Computed values

hexagonal Cr4InAlC2 in P-6m2, No. 187; DFT (r2SCAN); L* (CIELAB colour) 77; CIELAB a* 0.00; CIE b* 8; C* (CIELAB color) 8
cubic SrNiSi in P2_13, No. 198; DFT (r2SCAN); L* (CIELAB colour) 80; CIELAB a* -2; CIE b* 0.00; C* (CIELAB color) 2
tetragonal CuMnS2 in P-4m2, No. 115; DFT (r2SCAN); L* (CIELAB colour) 44; CIELAB a* -8; CIE b* -22; C* (CIELAB color) 24
cubic Mn2RhZn in F-43m, No. 216; DFT (r2SCAN); L* (CIELAB colour) 78; CIELAB a* 0.00; CIE b* -1; C* (CIELAB color) 1
tetragonal La3YRu8P8 in P4/mmm, No. 123; DFT (r2SCAN); L* (CIELAB colour) 72; CIELAB a* -1; CIE b* -2; C* (CIELAB color) 3
orthorhombic Nb2VRu5 in Pbam, No. 55; DFT (r2SCAN); L* (CIELAB colour) 82; CIELAB a* -1; CIE b* -2; C* (CIELAB color) 2
monoclinic WMo5 in C2/m, No. 12; DFT (r2SCAN); L* (CIELAB colour) 81; CIELAB a* 1; CIE b* -1; C* (CIELAB color) 2
tetragonal UCdBi2 in P4/mmm, No. 123; r2SCAN+rVV10; L* (CIELAB colour) 78; CIELAB a* 3; CIE b* 3; C* (CIELAB color) 4
cubic LaIrSi in P2_13, No. 198; DFT (r2SCAN); L* (CIELAB colour) 76; CIELAB a* 0.00; CIE b* 3; C* (CIELAB color) 3
rhombohedral MgSn4Te5 in R-3m, No. 166; r2SCAN+rVV10; L* (CIELAB colour) 84; CIELAB a* 5; CIE b* -1; C* (CIELAB color) 5
orthorhombic Ba2PtS3 in Immm, No. 71; r2SCAN+rVV10; L* (CIELAB colour) 55; CIELAB a* 5; CIE b* 9; C* (CIELAB color) 10
SmPdSn in Pnma; DFT (r2SCAN); L* (CIELAB colour) 71; CIELAB a* 2; CIE b* 3; C* (CIELAB color) 4
cubic Cu4AuSb in F-43m, No. 216; DFT (r2SCAN); L* (CIELAB colour) 86; CIELAB a* 1; CIE b* 9; C* (CIELAB color) 9
hexagonal Nb2MnFe3 in P6_3/mmc, No. 194; DFT (r2SCAN); L* (CIELAB colour) 82; CIELAB a* 0.00; CIE b* 4; C* (CIELAB color) 4
tetragonal Pt7Ge2Sb in I4/mmm, No. 139; DFT (r2SCAN); L* (CIELAB colour) 81; CIELAB a* 2; CIE b* 5; C* (CIELAB color) 5
rhombohedral Ca2Pd3Zn in R-3m, No. 166; DFT (r2SCAN); L* (CIELAB colour) 80; CIELAB a* 2; CIE b* 5; C* (CIELAB color) 5